Calculated properties

| crystal | symmetry | case | method | remark | result |
|---|---|---|---|---|---|
| [Cu(HS)(H2O)4]⁺ cation in water | - | square pyramidal, doublet; ligand, in any protonation state: sulfide | B3LYP-D4/C-PCM with no outer waters | - | highest harmonic wavenumber 3835 cm-1 |
| InGaZnO4 | P2/m, No. 10 | substitutional nitrogen on the oxygen site adjacent to antisite zinc on the gallium sublattice (N_{O}–Zn_{Ga}), Ga and Zn ordered in rows, charge +3, spin 1/2, on the O site with 1 Ga and 3 In at a mean 2.15 Å, about C1 symmetry, nucleus: O with 1 N at 1.35 Å and 3 Zn at 2.07 to 2.19 Å, 1.35 Å from the atom with the most spin | hybrid DFT (HSE06) | - | isotropic ¹⁷O hyperfine coupling a -14.0 MHz; axial ¹⁷O hyperfine coupling b (A∥ = a + 2b) -22.6 MHz; quadrupole coupling eQVzz/h of ¹⁷O -11.5 MHz; field-gradient asymmetry η 0.22; net spin on the atom (in its Voronoi cell) 0.116 electrons; net s spin on the atom (in its PAW sphere) 0.002 electrons |
| single Cu adatom on Ru(0001) with Ge in a quarter of its top layer | - | - | DFT (PBEsol) | the same calculation in r2SCAN+rVV10 missed its lab check on metal adatoms; the added element's arrangement is assumed | adsorption energy from the free atom (negative if bound) -3.322 eV |
| amorphous SiO2 with 4.1 OH per nm² | - | reaction O-[C4H12NSi]* + HfCp(OMe)3 → O-Hf(C5H5)(OMe)2* + [C4H12NSi]OMe (HfCp(OMe)3 = (cyclopentadienyl)trimethoxohafnium) at a full inhibitor layer of bis(dimethylamino)dimethylsilane (bound by SiMe2(NMe2)2 + H* → SiC4H12N* + C2H7N; 2.1 per nm²), 1.45 nm² cell | ωB97M-V//r2SCAN+rVV10 | not checked against measurements; one patch of a glass that a learned potential made; the separated products may be too high; the slab has a lower form | reaction energy (from the separated reactants to the separated products) -0.16 eV |